crystal; case; method; remark; result
zinc blende InP; defect pair of a phosphorus vacancy defect and cadmium on the indium site (Vac_P–Cd_In), charge +2, atom: In with 3 P at 2.49 to 2.50 Å, 3.1 Å from the defect; HSE06 ΔSCF on r2SCAN geometries; "such values missed their lab check, which had only other elements; one k-point can split like atoms by about 0.3 eV"; change in indium 3d binding energy from its perfect-crystal value 1.14 eV
amorphous In-Ga-O with In:Ga = 3:1; "In atom (with a share of the trapped electrons; neighbours O at 2.07, 2.22 and 2.33 Å; nearest metal In at 3.06 Å; 4.11 Å from the defect) at interstitial H (charge -1; as a hydroxyl; nearest metals In at 2.3 Å, In at 2.4 Å, In at 2.7 Å, In at 2.9 Å and In at 2.9 Å)"; LAK ΔSCF on r2SCAN geometries; "not checked against measurements; a learned potential made the glass; metals trap two of the electrons, and in HSE06 such forms are almost never as stable as charge +1; without the cell's charged background, about 0.2 eV higher per unit of positive charge"; In 3d core-level shift (CLS) from the mean In binding energy in the pristine film -0.25 eV
amorphous phase of In-Ga-Zn-O with 2:3:1 cation stoichiometry; "In atom (with a share of the trapped electrons; neighbours O at 2.14, 2.19 and 2.23 Å; nearest metal Ga at 2.99 Å; 1.63 Å from the defect) at an O vacancy (charge 0; the missing O was bonded to 1 In and 2 Ga; nearest metals In at 1.6 Å, Ga at 1.8 Å, Ga at 2.1 Å, In at 2.9 Å and In at 3.6 Å)"; r2SCAN ΔSCF; "not checked against measurements; a learned potential made the glass"; In 3d core-level shift (CLS) from the mean In binding energy in the pristine film -0.78 eV
amorphous In-Zn oxide (In:Zn = 2:1); "In atom (neighbours O at 2.16, 2.23, 2.23, 2.27 and 2.31 Å; H at 1.86 Å; nearest metal Zn at 3.19 Å; 1.86 Å from the defect) at an O vacancy holding two H (charge +2; as one H on metal and a hydroxyl; the missing O was bonded to 2 In and 2 Zn; nearest metals Zn at 2.2 Å, In at 2.2 Å, Zn at 2.3 Å, In at 2.6 Å and In at 2.9 Å)"; HSE06 ΔSCF on r2SCAN geometries; "not checked against measurements; a learned potential made the glass; includes a lasting rearrangement of the glass; without the cell's charged background, about 0.2 eV higher per unit of positive charge"; In 3d core-level shift (CLS) from the mean In binding energy in the pristine film -0.17 eV
am-InGaZnO4; "In atom (with a share of the trapped electrons; neighbours O at 2.13, 2.20, 2.24, 2.25 and 2.36 Å; nearest metal Ga at 2.97 Å; 2.1 Å from the defect) at an O vacancy with one H 2.4 Å away (charge -1; as H on metal; the missing O was bonded to 3 In and 1 Ga; the metals nearest to the vacant site are Ga at 1.4 Å, In at 1.9 Å, In at 2.1 Å, In at 2.5 Å and Ga at 3.4 Å)"; HSE06 ΔSCF on r2SCAN geometries; "not checked against measurements; a learned potential made the glass; it may ionize in a larger cell; metals trap two of the electrons, and in HSE06 such forms are almost never as stable as charge +1; without the cell's charged background, about 0.2 eV higher per unit of positive charge"; In 3d core-level shift (CLS) from the mean In binding energy in the pristine film -0.53 eV